Computed values

| formula | symmetry | case | functional | electronic density of states near the Fermi level (within about 0.2 eV) [states/eV per atom] | spin polarization P close to the Fermi level [%] | maximum local spin moment [μB] |
|---|---|---|---|---|---|---|
| Hf<sub>4</sub>Fe | I4/m | external pressure of 6 GPa | r2SCAN | 0.916 | 1.56 | 1.120 |